Calculated properties

cubic V₂HfO₇ (Pa3̄), substitutional aluminum impurity at the hafnium site by r2SCAN with HSE06 band edges (remark: further charges may be stable) -> transition level above valence band (0/-1) 1.11 eV, transition level below conduction band (0/-1) 3.03 eV
CdSbP (C2), substitutional sulfur impurity at the phosphorus site by r2SCAN+rVV10 with HSE06 band edges -> transition level above valence band (+1/0) 0.70 eV, transition level below conduction band (+1/0) 0.01 eV
Cu₂O (Pn3̄m), complex of a substitutional chlorine impurity at the oxygen site and the copper vacancy by DFT (r2SCAN) -> transition level above valence band (0/-1) 0.79 eV
ordered In₀.₂₅Ga₀.₇₅N (P3m1), substitutional nickel impurity at the gallium site, site 1b at 1/3 2/3 0.26 by r2SCAN with HSE06 band edges (remark: further charges may be stable) -> transition level above valence band (0/-1) 1.38 eV, transition level below conduction band (0/-1) 0.48 eV
CuAu-I ordered In₀.₅Ga₀.₅As (P4̄m2), complex of a substitutional tellurium impurity at the arsenic site and hydrogen in an interstitial position, an ordered alloy by hybrid DFT (HSE06) (remark: the host may rearrange around Te_As–H_i(0)) -> transition level above valence band (+2/0) 0.29 eV, transition level below conduction band (+2/0) 0.33 eV
ordered In₀.₅Ga₀.₅N (Pmc2₁), gallium interstitial by r2SCAN with HSE06 band edges (remark: further charges may be stable) -> transition level above valence band (+3/+2) 1.49 eV, transition level below conduction band (+3/+2) 0.10 eV, transition level above valence band (+2/+1) 1.54 eV, transition level below conduction band (+2/+1) 0.05 eV, transition level above valence band (+1/0) 1.57 eV, transition level below conduction band (+1/0) 0.01 eV
cubic Y₂O₃, complex of a substitutional silicon impurity at the yttrium site and the yttrium vacancy by hybrid DFT (HSE06) (remark: the host may rearrange around Si_Y–v_Y(+1)) -> transition level above valence band (+1/-2) 1.78 eV, transition level below conduction band (+1/-2) 3.88 eV
ordered Mg₀.₅Zn₀.₅Se (Pna2₁), magnesium vacancy by hybrid DFT (HSE06) -> transition level above valence band (-1/-2) 1.21 eV, transition level below conduction band (-1/-2) 1.92 eV